Task: estimate the r²SCAN result for BiMg$_{4}$Sn (C2/m, monoclinic).
Answer: average Mg Bader charge 1.43 e, average Sn Bader charge -3.17 e and average Bi Bader charge -2.54 e

Q: What does r²SCAN give for Al$_{3}$HfRu$_{4}$ (Pmmm, orthorhombic)?
A: The average Hf Bader charge is 1.59 e, the average Ru Bader charge is -1.84 e and the average Al Bader charge is 1.93 e.

Q: What does r²SCAN give for Hf$_{2}$Rh$_{2}$Y (I4/mmm, tetragonal)?
A: The average Y Bader charge is 1.68 e, the average Hf Bader charge is 1.27 e and the average Rh Bader charge is -2.11 e.

Task: estimate the r²SCAN result for BiCoSc$_{4}$ (C2/c, monoclinic).
Answer: average Sc Bader charge 1.22 e, average Co Bader charge -2.80 e and average Bi Bader charge -2.07 e

Q: What does r²SCAN give for CuPd$_{4}$Pt (P2/m, monoclinic)?
A: The average Pd Bader charge is -0.02 e, the average Pt Bader charge is -0.28 e and the average Cu Bader charge is 0.36 e.

Task: estimate the r2SCAN+rVV10 result for AmIF (P4/nmm).
Answer: average Am Bader charge 1.55 e, average I Bader charge -0.71 e and average F Bader charge -0.84 e

Task: estimate the r²SCAN result for As$_{4}$CaPd$_{6}$ (P$\bar{6}$m2, hexagonal).
Answer: average Ca Bader charge 1.42 e, average Pd Bader charge -0.14 e and average As Bader charge -0.15 e

Q: What does r²SCAN give for Ba$_{3}$Cu$_{2}$Sn$_{4}$ (C2/m, monoclinic)?
A: The average Ba Bader charge is 1.28 e, the average Cu Bader charge is -0.45 e and the average Sn Bader charge is -0.73 e.

Q: What does r²SCAN give for ClCu$_{3}$S$_{3}$Te (R3m, rhombohedral)?
A: The average Cu Bader charge is 0.57 e, the average Te Bader charge is 1.10 e, the average S Bader charge is -0.71 e and the average Cl Bader charge is -0.67 e.

Task: estimate the r2SCAN+rVV10 result for CaHIO (C2/m, monoclinic).
Answer: average Ca Bader charge 1.59 e, average O Bader charge -1.37 e, average H Bader charge 0.56 e and average I Bader charge -0.78 e

Q: What does r²SCAN give for AsSc$_{4}$Se$_{3}$ (I4/mmm, tetragonal)?
A: The average Sc Bader charge is 1.61 e, the average As Bader charge is -1.89 e and the average Se Bader charge is -1.52 e.

Q: What does r2SCAN+rVV10 give for C10H9NO6 (P-1)?
A: The average C Bader charge is 0.44 e, the average H Bader charge is 0.10 e, the average O Bader charge is -0.95 e and the average N Bader charge is 0.40 e.

Q: What does r2SCAN+rVV10 give for C$_{12}$H$_{12}$CoO$_{6}$ (P2$_{1}$/c, monoclinic)?
A: The average Co Bader charge is 1.49 e, the average H Bader charge is 0.26 e, the average C Bader charge is 0.25 e and the average O Bader charge is -1.27 e.

Q: What does r²SCAN give for NaAlGe (P4/nmm)?
A: The average Na Bader charge is 0.82 e, the average Al Bader charge is 1.64 e and the average Ge Bader charge is -2.46 e.

Q: What does r2SCAN+rVV10 give for Ag$_{2}$Cl$_{9}$Cs$_{3}$Hg (P$\bar{3}$m1, trigonal)?
A: The average Cs Bader charge is 0.88 e, the average Ag Bader charge is 0.82 e, the average Hg Bader charge is 0.95 e and the average Cl Bader charge is -0.58 e.

Q: What does r²SCAN give for Al$_{2}$Rh$_{3}$Zn (P4/mmm, tetragonal)?
A: The average Rh Bader charge is -1.55 e, the average Zn Bader charge is 0.45 e and the average Al Bader charge is 2.10 e.

Q: What does r²SCAN give for RuZn$_{3}$ (I4/mmm, tetragonal)?
A: The average Ru Bader charge is -0.59 e and the average Zn Bader charge is 0.20 e.

Q: What does r²SCAN give for LiO$_{8}$Os$_{2}$Tl (C2/m, monoclinic)?
A: The average Li Bader charge is 0.92 e, the average Tl Bader charge is 0.91 e, the average Os Bader charge is 2.59 e and the average O Bader charge is -0.88 e.

Q: What does r²SCAN give for MgO$_{3}$Zn$_{2}$ (Immm, orthorhombic)?
A: The average Mg Bader charge is 1.75 e, the average Zn Bader charge is 1.32 e and the average O Bader charge is -1.46 e.

Q: What does r2SCAN+rVV10 give for PoS$_{6}$Sn$_{2}$ (P$\bar{3}$1m, trigonal)?
A: The average Sn Bader charge is 1.67 e, the average Po Bader charge is 1.48 e and the average S Bader charge is -0.80 e.

Task: estimate the r2SCAN+rVV10 result for C10H26Cl2MgN6O8 (P-1).
Answer: average N Bader charge -1.32 e, average H Bader charge 0.39 e, average Mg Bader charge 1.78 e, average C Bader charge 0.77 e, average O Bader charge -1.29 e and average Cl Bader charge -0.76 e

Q: What does r²SCAN give for Al$_{3}$RuSc$_{3}$Si$_{2}$ (P$\bar{6}$2m, hexagonal)?
A: The average Sc Bader charge is 1.54 e, the average Ru Bader charge is -3.98 e, the average Al Bader charge is 1.45 e and the average Si Bader charge is -2.49 e.

Q: What does r²SCAN give for B$_{2}$Ir$_{3}$ (Fdd2, orthorhombic)?
A: The average Ir Bader charge is -0.20 e and the average B Bader charge is 0.30 e.

Task: estimate the r²SCAN result for Ba$_{3}$Ca$_{2}$In$_{4}$Sr$_{2}$ (P$\bar{3}$m1, trigonal).
Answer: average Ba Bader charge 1.01 e, average Sr Bader charge 1.23 e, average Ca Bader charge 1.25 e and average In Bader charge -2.00 e

Task: estimate the r²SCAN result for B$_{2}$CoNb$_{2}$ (Cmmm, orthorhombic).
Answer: average Nb Bader charge 1.24 e, average Co Bader charge -0.52 e and average B Bader charge -0.98 e

Q: What does r²SCAN give for Ni$_{2}$PRh (Cmcm, orthorhombic)?
A: The average Ni Bader charge is 0.16 e, the average Rh Bader charge is -0.09 e and the average P Bader charge is -0.24 e.

Task: estimate the r²SCAN result for IrSnZr (F$\bar{4}$3m, cubic).
Answer: average Zr Bader charge 1.73 e, average Ir Bader charge -1.91 e and average Sn Bader charge 0.19 e

Task: estimate the r²SCAN result for GaRu$_{3}$Sc$_{4}$ (R$\bar{3}$m, rhombohedral).
Answer: average Sc Bader charge 1.48 e, average Ru Bader charge -1.63 e and average Ga Bader charge -1.04 e

Q: What does r²SCAN give for O$_{9}$P$_{2}$Zn$_{4}$ (P2$_{1}$, monoclinic)?
A: The average Zn Bader charge is 1.41 e, the average P Bader charge is 3.88 e and the average O Bader charge is -1.49 e.

Task: estimate the r²SCAN result for SrAg4Ga2 (P42/mnm).
Answer: average Sr Bader charge 1.37 e, average Ag Bader charge -0.32 e and average Ga Bader charge -0.04 e

Task: estimate the r2SCAN+rVV10 result for Ba$_{3}$InP$_{3}$ (Cmce, orthorhombic).
Answer: average Ba Bader charge 1.34 e, average In Bader charge 0.71 e and average P Bader charge -1.58 e

Q: What does r²SCAN give for Ag$_{3}$BaGa$_{2}$ (Cmcm, orthorhombic)?
A: The average Ba Bader charge is 1.27 e, the average Ag Bader charge is -0.46 e and the average Ga Bader charge is 0.06 e.